KMnF6 (space group R-3) by DFT (r2SCAN) → mean discharge potential against lithium with a lower cut-off of 1.5 V 3.48 V, capacity for lithium uptake on discharge to 1.5 V 644 mAh/g, volumetric change when discharged against lithium to a 1.5 V cut-off 22 %